[ωB97M-V/SMD//B3LYP-D4] aqueous oxidation of the Si-Si bond of SiF3-SiH2PH2 (a cluster model of phosphorus-doped silicon) by HO2⁻, 1 M etchant, +3 explicit H2O, multi-step oxidation (remark: this method missed its lab check): Gibbs energy barrier at 25 °C (largest rise from the reactants or any minimum reached first) = 36.7 kJ/mol, log10 of the Eyring rate per bond in s⁻¹ (25 °C, 1 mol/L of etchant) = 6.4
[LC-ωPBE-D3(BJ)/SMD//B3LYP-D4] Si–H bond cleavage in the silicon cluster model SiH(SiH3)F-H by OH⁻ in aqueous solution, associative pathway, 3 additional explicit waters, etchant concentration 1 mol/L (remark: this method missed its lab check; another path, with a much lower barrier, may be taken instead; rough, as its top isn't a saddle): Gibbs energy barrier at 25 °C (largest rise from the reactants or any minimum reached first) = 43.0 kJ/mol, log10 of the Eyring rate per bond in s⁻¹ (25 °C, 1 mol/L of etchant) = 5.3
[ωB97M-V/C-PCM//B3LYP-D4] aqueous oxidation of the Ge-Ge bond of GeH-Ge at a corner of a ten-atom cage cut from germanium and capped with H, as on a (111) face (a cluster model of germanium) by H2O2, 3 additional explicit water molecules, 1 M etchant, single-step oxidation (remark: this method missed its lab check; B3LYP-D4 and ωB97M-V disagree, so the saddle may be misplaced; probably too high, as this functional overestimates saddles with a long O-O bond; ωB97M-V's barriers for Ge and SiGe are far above those from measured etch rates): Gibbs energy barrier at 25 °C (largest rise from the reactants or any minimum reached first) = 179.2 kJ/mol, log10 of the Eyring rate per bond in s⁻¹ (25 °C, 1 mol/L of etchant) = -18.6
[r2SCAN-D4/SMD//B3LYP-D4] In(OH)2(H2O)–AsH2 + H3O⁺(aq) (In–As acid hydrolysis, InAs cluster model), 2 more waters included explicitly, 1 mol dm⁻³ etchant, proceeds by hydrolysis (remark: this method missed its lab check; the metal has fewer neighbors than in many solids, so may react far more easily than its film; the metal may hold too few waters; ωB97M-V's barriers on metals are below measured ones): Gibbs energy barrier at 25 °C (largest rise from the reactants or any minimum reached first) = 90.9 kJ/mol, log10 of the Eyring rate per bond in s⁻¹ (25 °C, 1 mol/L of etchant) = -3.1
[PBE0-D3(BJ)/SMD//B3LYP-D4] attack of aqueous H3PO4 that severs the Zn–O bond of Zn(OH)(H2O)2–OIn(OH)2(H2O) (a molecular model of indium, gallium, zinc or tin oxides such as IGZO or ITO), 1 M etchant, 3 extra explicit solvent waters, competing path to the lowest found, bond from metal to incoming group forms first (remark: this method missed its lab check; the metal has fewer neighbors than in many solids, so may react far more easily than its film; the metal may hold too few waters; ωB97M-V's barriers on metals are below measured ones; forms with a further bridge, which can be much lower, were left out): Gibbs energy barrier at 25 °C (largest rise from the reactants or any minimum reached first) = 28.2 kJ/mol
[ωB97M-V/SMD//B3LYP-D4] aqueous-phase reaction Si(OH)3-Si(SiH3)(GeH3)2 + OH⁻ (Si–Si cleavage, SiGe cluster model), associative pathway, 3 additional explicit waters, etchant concentration 1 mol/L (remark: this method missed its lab check): Gibbs energy barrier at 25 °C (largest rise from the reactants or any minimum reached first) = 52.9 kJ/mol, log10 of the Eyring rate per bond in s⁻¹ (25 °C, 1 mol/L of etchant) = 3.5, log10 of the second-order Eyring rate constant per bond in L mol⁻¹ s⁻¹ (25 °C, dilute limit) = 6.9
[LC-ωPBE-D3(BJ)/SMD//B3LYP-D4] the aqueous cleavage of the Si-Si bond of Si(OH)3-SiH2SiH3 (a cluster model of silicon) by HF2⁻, 3 further explicit waters, etchant at 1 mol/L, associative path (remark: this method missed its lab check): Gibbs energy barrier at 25 °C (largest rise from the reactants or any minimum reached first) = 68.8 kJ/mol, log10 of the Eyring rate per bond in s⁻¹ (25 °C, 1 mol/L of etchant) = 0.7
[ωB97M-V/SMD//B3LYP-D4] aqueous cleavage of the Ti-N bond of Ti(OH)3-NHTi(OH)3 (a cluster model of the oxidised surface of a nitride of Ti) by oxalic acid, with 3 extra explicit water molecules and 1 M etchant, route where the new group first attaches to the metal (remark: this method missed its lab check; the metal has fewer neighbors than in many solids, so may react far more easily than its film; the metal may hold too few waters; ωB97M-V's barriers on metals are below measured ones; forms with a further bridge, which can be much lower, were left out): Gibbs energy barrier at 25 °C (largest rise from the reactants or any minimum reached first) = 33.6 kJ/mol, log10 of the Eyring rate per bond in s⁻¹ (25 °C, 1 mol/L of etchant) = 6.9
[LC-ωPBE-D3(BJ)/SMD//B3LYP-D4] BF2-OSi(OH)3 + H2F3⁻ reaction in water (B–O cleavage, borosilicate glass cluster model), associative pathway, 3 additional explicit waters, etchant concentration 1 mol/L (remark: this method missed its lab check): Gibbs energy barrier at 25 °C (largest rise from the reactants or any minimum reached first, even off the path) = 92.7 kJ/mol, log10 of the Eyring rate per bond in s⁻¹ (25 °C, 1 mol/L of etchant) = -3.4
[r2SCAN-D4/SMD//B3LYP-D4] Si–H oxidation in Si(SiH3)(SnH3)(OH)–H (SiGeSn cluster model) by H2O2(aq), 3 additional explicit water molecules, 1 M etchant, single-step oxidation (remark: this method missed its lab check; another saddle is lower in this method; a lower path may exist): Gibbs energy barrier at 25 °C (largest rise from the reactants or any minimum reached first) = 96.0 kJ/mol, log10 of the Eyring rate per bond in s⁻¹ (25 °C, 1 mol/L of etchant) = -4.0
[ωB97M-V/C-PCM//B3LYP-D4] the aqueous cleavage of the Si-N bond of SiF3-NHSi(NH2)3 (a cluster model of silicon nitride) by HF, 3 further explicit waters, etchant at 1 mol/L, an alternative to the lowest path found, associative path (remark: this method missed its lab check; ωB97M-V's Si-N barriers are far below those from measured etch rates): Gibbs energy barrier at 25 °C (largest rise from the reactants or any minimum reached first) = 58.8 kJ/mol
[PBE0-D3(BJ)/SMD//B3LYP-D4] oxidation of the In–As bond in the InAs cluster model In(OH)2(H2O)-AsH2 by Br2 in aqueous solution, 1 M etchant, 3 extra explicit solvent waters, competing path to the lowest found, oxidation in multiple steps (remark: this method missed its lab check; rough, as a constrained structure stands in for a saddle; the metal has fewer neighbors than in many solids, so may react far more easily than its film; the metal may hold too few waters; ωB97M-V's barriers on metals are below measured ones): Gibbs energy barrier at 25 °C (largest rise from the reactants or any minimum reached first) = 7.1 kJ/mol
[ωB97M-V/C-PCM//B3LYP-D4] aqueous cleavage of the Si-B bond of Si(OH)3-BH3⁻ (a cluster model of boron-doped silicon) by F⁻, 1 M etchant, 3 more waters treated explicitly, direct channel with no intermediate adduct, distinct from the lowest-lying path found (remark: this method missed its lab check; continuum solvation is poor at so high a charge): Gibbs energy barrier at 25 °C (largest rise from the reactants or any minimum reached first) = 153.9 kJ/mol
[ωB97M-V/SMD//B3LYP-D4] aqueous cleavage of the Si-O bond of Si(CH3)2-O in the ring Si(CH3)2O(SiH2O)3 (a cluster model of a low-k organosilicate) by water (helped by H3PO4), 1 M etchant, +3 explicit H2O, direct reaction, no adduct formed (remark: this method missed its lab check): Gibbs energy barrier at 25 °C (largest rise from the reactants or any minimum reached first) = 104.3 kJ/mol, log10 of the Eyring rate per bond in s⁻¹ (25 °C, 1 mol/L of etchant) = -5.5, log10 of the second-order Eyring rate constant per bond in L mol⁻¹ s⁻¹ (25 °C, dilute limit) = -5.5
[LC-ωPBE-D3(BJ)/SMD//B3LYP-D4] aqueous Si(OH)3-OSiH3 + H3PO4 reaction (Si–O cleavage, SiO2 cluster model), associative pathway, 6 additional explicit waters, etchant concentration 1 mol/L (remark: this method missed its lab check): Gibbs energy barrier at 25 °C (largest rise from the reactants or any minimum reached first) = 70.9 kJ/mol, log10 of the Eyring rate per bond in s⁻¹ (25 °C, 1 mol/L of etchant) = 0.4
[PBE0-D3(BJ)/SMD//B3LYP-D4] F⁻-induced W–O bond scission in the WO3 model cluster WO2(OH)-OWO2OH in water, with 4 extra explicit water molecules and 1 M etchant, route where the new group first attaches to the metal (remark: this method missed its lab check; the metal has fewer neighbors than in many solids, so may react far more easily than its film; the metal may hold too few waters; ωB97M-V's barriers on metals are below measured ones; forms with a further bridge, which can be much lower, were left out): Gibbs energy barrier at 25 °C (largest rise from the reactants or any minimum reached first) = 35.2 kJ/mol, log10 of the Eyring rate per bond in s⁻¹ (25 °C, 1 mol/L of etchant) = 6.6